Computed values

1. an extra F atom in amorphous Ti47N33O20, in one cell, at the highest saddle of the easiest endless path, with nearby atoms Ti 2.01, Ti 2.16, O 2.28, Ti 2.42, Ti 2.47 Å away: r2SCAN meta-GGA (remark: a learned potential made the glass; no mode is imaginary here, as the unstable one also moves the host) ν_min of the three F modes (host fixed) 122 cm^-1, ν2 of F (fixed host, ν1 ≤ ν2 ≤ ν3) 341 cm^-1, highest of the three F vibrational frequencies with host atoms fixed 434 cm^-1
2. 4H-SiC [P63mc], Ti on Si's site next to interstitial N, 4H polytype, charge -1, on the Si site with 4 C at 1.88 to 1.89 Å and the C site with 4 Si at 1.88 to 1.90 Å, atom: C with 1 N at 1.38 Å, 2 Si at 1.79 Å and 1 Ti at 2.06 Å, 1.4 Å from the defect: PBEsol ΔSCF on r²SCAN geometries (remark: such values missed their lab check) C 1s core-level shift relative to the same site in the perfect crystal -0.86 eV, C 1s core-level binding energy shift relative to the average over C sites in the perfect crystal -0.89 eV
3. MgO [Fm-3m], B on Mg's site next to Na on Mg's site, charge -1, spin 1/2, about Cs symmetry, nucleus: B with 3 O at 1.52 to 1.57 Å, 2 Mg at 2.53 Å and 1 Na at 2.56 Å, part of the defect and with the most spin: HSE06 hybrid DFT CQ(¹¹B) -1.39 MHz, ηQ 0.59, atomic spin population (Voronoi partitioning) 0.646 electrons, Ns↑ − Ns↓ in the atom's PAW sphere 0.125 electrons, site-projected net spin of p character (PAW sphere) 0.271 electrons
4. reaction Mo(C6H6)2* → Mo(cyclo[CCHCHCHCHCH])(C6H6)* + H* on Mo(321) precovered with 10.8 H per nm², periodic surface cell of 1.67 square nanometres: rev-vdW-DF2 length of the breaking C-H bond in the transition state 1.62 Å, TS imaginary mode frequency with a frozen slab (absolute value) 970 cm^-1, q_ads(TS), net Bader charge -1.79 e, ZPVE correction to the forward barrier height -0.16 eV
5. β-Si3N4 [P63/m], interstitial Pt, neutral: GGA-PBEsol interatomic separation r(Pt-N) for the 3 N atoms closest to Pt 2.36 Å, Pt–N stretching force constant for the 3 nearest N neighbors 1.5 eV/Å²
6. aqueous cleavage of the Si-Si bond of SiF-Si at a corner of a ten-atom cage cut from silicon and capped with H, as on a (111) face (a cluster model of silicon) by F⁻, with 3 extra explicit water molecules and 1 M etchant, via an associative route: ωB97M-V/SMD//B3LYP-D4 (remark: this method missed its lab check; no saddle was found, so a constrained structure stands in for it) ΔE‡_elec (separated reactants → TS2, Si–Si bond rupture) -0.8 kJ/mol
7. fluorinated β-Ga2O3(010) with 11.6×10¹⁴ F/cm², ligand transfer F* + B(NMe2)3 → NMe2* + BF(NMe2)2, which hands NMe2 to a top Ga atom (originally bonded to 3 F and 2 O), in-plane supercell area: 1.37 nm2: rev-vdW-DF2//r²SCAN+rVV10 (remark: r2SCAN+rVV10 missed its lab check on barriers; a lower path may exist; a more strongly bound state lies off this path; the surface is metastable, as it has a lower form) overall activation energy with desorption included, taken as the largest climb from any state to a later one 0.86 eV
8. SiO2 (amorphous, surface OH: 4.1 nm⁻²), band of the O-H stretch of OH bonded to Hf (one mode per cell) at the reacting site after the step (O)2Hf(NEtMe)2* + H2O → (O)2Hf(NEtMe)(OH)* + HNEtMe (earlier: Hf(NEtMe)4 binds at O-H and loses NEtMe as HNEtMe, then the grafted group loses NEtMe as HNEtMe to another O-H), slab model with a cell area of 1.5 nm²: rev-vdW-DF2 (remark: one small patch, and a learned potential made the glass; the product may have lower forms) mean length of the bonds involved in the stretch 0.966 Å
9. the aqueous cleavage of the Si-N bond of SiF3-N(SiH3)2 (a cluster model of silicon nitride) by H3PO4 with H3O⁺, 3 further explicit waters, etchant at 1 mol/L, its parts already together, associative path: r²SCAN-D4/SMD//B3LYP-D4 (remark: this method missed its lab check) reactant-complex free energy at 25 °C, referenced to the free reactants 37.4 kJ/mol, G_rel of the 1st TS (forming Si–O bond, 25 °C, zero at separated reactants) 43.0 kJ/mol, free-energy difference at 25 °C (first intermediate, an adduct, minus separated reactants) 31.0 kJ/mol, G(TS2) − G(separated reactants) for H transfer at 25 °C 38.3 kJ/mol, free energy of intermediate 2 (an adduct) with respect to the isolated reactants at 25 °C 21.6 kJ/mol, free energy at 25 °C of the third activated complex (cleavage of the Si-N bond) with the separated reactants taken as zero 34.2 kJ/mol
10. Ga3AlP4 [P-43m], B on P's site, an ordered alloy, with the pure elements as reservoirs: r²SCAN with HSE06 band edges (remark: not checked against measurements) defect formation enthalpy with the Fermi energy at midgap 2.91 eV, energetically most favorable charge state, Fermi level halfway between VBM and CBM -2 e
11. amorphous SiCN:H dielectric whose H atomic fraction is 21% (represented by Si46N32C26H28), one NH3 molecule, at one cell's bottleneck, in a ring of 10 Si, 6 C and 4 N atoms, centred 1.79 Å from the nearest atom of the undisturbed glass, closest contact H to N 1.85 Å, at the transition state: r²SCAN+rVV10 (remark: the glass is a bond-switching model; for the intact gas, which may also react with the glass) Bader charge q_mol of the molecule -0.03 e, maximum bond length in the molecule 1.023 Å, maximum displacement d_max of any glass atom 1.37 Å, E_strain (glass) 0.54 eV
12. atomic O adsorbed on Ru(10-15) precovered with 1.8 acac per nm², 1.69 nm² cell, acac: acetylacetonate: r²SCAN+rVV10//rev-vdW-DF2 (remark: the same calculation in rev-vdW-DF2 missed its lab check on clean surfaces) E_f (vs. H2O(g), H2(g)) -1.13 eV
13. cubic iridium [Fm-3m], atomic hydrogen adsorbed on the (111) surface, unreconstructed vicinal (332) surface, close-packed B-type steps (triangular microfacet), terrace width 12.5 Å, one H atom per 8.1 Å of step length: r²SCAN+rVV10 on rescaled PBEsol geometries (remark: this method missed its lab check) energetic preference for the best step site over the best terrace site (positive for accumulation at steps) 0.08 eV, shift in step-edge energy per unit length for terrace-to-step transfer of hydrogen -9 meV/Å, log10 of the step-to-terrace site occupancy ratio (most stable site of each, dilute Boltzmann estimate at 25 °C) 1.3, log10 of the step-to-terrace site occupancy ratio (most stable site of each, dilute Boltzmann estimate at 200 °C) 0.8, log10 of the step-to-terrace site occupancy ratio (most stable site of each, dilute Boltzmann estimate at 400 °C) 0.6
14. gallium phosphide, Te replacing P complexed with a missing Ga atom (Te_P–V_Ga), charge -2, atom: Te with 3 Ga at 2.61 Å, part of the defect: r2SCAN meta-GGA ground-state Bader charge of Te -0.32 e
15. interstitial Mo in amorphous Y2Si2O7, charge state +2, ground-state site in each structural model, averaged over models: r2SCAN meta-GGA (remark: a learned potential made the glass) q_Bader(Mo) 1.42 e, net magnetic moment (spin) 4 Bohr magnetons
16. hydroxylated hexagonal La2O3(0001) (10.0 OH/nm²), surface O atom (bonded to H and 2 La; donating an H bond to S; 0.1 Å below the adsorbate-free surface's top heavy atom; one of 2 alike) beside reacted H2S (split into SH (on La) and H (on O)), adsorbed at an areal density of 0.83/nm²: PBEsol ΔSCF on r²SCAN+rVV10 geometries (remark: its lab check passed, but had no case like this; one of several forms of this termination; the surface is metastable, as it has a lower form; the substrate's O line converged slowly; other products may be lower; a little less sure, as it converged slowly) EB(O 1s) − EB(substrate O 1s) 1.33 eV